Computed values

ωB97M-V/SMD//B3LYP-D4 with 12 explicit outer waters run on substitution of H2O in [TiF2(H2O)4]²⁺ by F⁻ to give [TiF3(H2O)3]⁺ in water (remark: this method missed its lab check; the method's mean absolute error on like measurements is 1.8 log units) finished: log K for binding at 25 °C = 7.1, ΔG°_rxn(25 °C) = -40.4 kJ mol⁻¹